{"formula": "W6Mo", "sg": "C2/m", "case": "(110) surface, 13.0 Å film", "xc": "GGA-PBEsol", "electronic density of states near the Fermi level (within about 0.2 eV) [states/eV per atom]": 0.671}
{"formula": "V2AlC MAX phase", "sg": "P63/mmc", "case": "(10-10) surface, 5.0 Å film", "xc": "GGA-PBEsol", "remark": "doubtful", "electronic density of states near the Fermi level (within about 0.2 eV) [states/eV per atom]": 0.633}
{"formula": "hexagonal Mg3Au", "sg": "P6_3/mmc", "case": "(0001)-oriented surface, 17.0 Å film", "xc": "PBE+D3(BJ)", "remark": "doubtful", "electronic density of states near the Fermi level (within about 0.2 eV) [states/eV per atom]": 0.348}
{"formula": "rhombohedral CoAl", "sg": "R-3m", "case": "(10-10)-oriented surface, 5.4 Å film", "xc": "GGA-PBEsol", "electronic density of states near the Fermi level (within about 0.2 eV) [states/eV per atom]": 0.910, "spin polarization near the Fermi level [%]": -27.79, "largest atomic spin magnetic moment [μ_B]": 1.361}
{"formula": "hexagonal WRu3", "sg": "P6_3/mmc", "case": "(0001)-oriented surface, 8.6 Å film", "xc": "GGA-PBEsol", "electronic density of states near the Fermi level (within about 0.2 eV) [states/eV per atom]": 1.022}
{"formula": "Sr2CuO3", "sg": "Immm", "case": "(010) surface, 4.0 Å film", "xc": "GGA-PBE", "electronic density of states near the Fermi level (within about 0.2 eV) [states/eV per atom]": 0.711}
{"formula": "IrRhAl2", "sg": "P4/mmm", "case": "(110) surface, 8.4 Å film", "xc": "GGA-PBEsol", "electronic density of states near the Fermi level (within about 0.2 eV) [states/eV per atom]": 0.432}
{"formula": "Au", "case": "(1 1 1)-oriented surface, 14.2 Å film", "xc": "PBEsol+D3(BJ)", "electronic density of states near the Fermi level (within about 0.2 eV) [states/eV per atom]": 0.289}
{"formula": "rhombohedral Ni2Al5", "sg": "R-3m", "case": "(11-20)-oriented surface, 5.6 Å film", "xc": "revPBE", "remark": "doubtful", "electronic density of states near the Fermi level (within about 0.2 eV) [states/eV per atom]": 0.621}
{"formula": "monoclinic TiPtSTe3", "sg": "Pm", "case": "sheet, 2 layers", "xc": "r2SCAN+rVV10", "electronic density of states near the Fermi level (within about 0.2 eV) [states/eV per atom]": 0.184}
{"formula": "Ag", "case": "(0001) film, about 7 Å thick, with In for the outermost Ag", "xc": "GGA-PBE", "remark": "doubtful", "electronic density of states near the Fermi level (within about 0.2 eV) [states/eV per atom]": 0.291}
{"formula": "HfTiSi2", "sg": "P21/m", "xc": "optB88-vdW", "electronic density of states near the Fermi level (within about 0.2 eV) [states/eV per atom]": 0.279}
{"formula": "orthorhombic HfTa2Si6", "sg": "C222", "case": "(0 0 1)-oriented surface, 13.3 Å film", "xc": "GGA-PBEsol", "electronic density of states near the Fermi level (within about 0.2 eV) [states/eV per atom]": 0.503}
{"formula": "hexagonal diamond Sn", "sg": "P6_3/mmc", "case": "(0001)-oriented surface, 11.6 Å film, hydrogen-capped", "xc": "GGA-PBE", "electronic density of states near the Fermi level (within about 0.2 eV) [states/eV per atom]": 0.028, "surface energy referenced to the bulk and molecular H2 [J m-2]": 0.357}
{"formula": "monoclinic MnRuP2", "sg": "P2_1/m", "case": "(0 0 1)-oriented surface, 12.0 Å film", "xc": "GGA-PBEsol", "remark": "doubtful", "electronic density of states near the Fermi level (within about 0.2 eV) [states/eV per atom]": 0.862}
{"formula": "MgPt2Al", "case": "(001) film, about 10 Å thick (on the ordered crystal's own axes), with Ag for the outermost Mg", "xc": "optB88-vdW", "remark": "doubtful", "electronic density of states near the Fermi level (within about 0.2 eV) [states/eV per atom]": 0.325}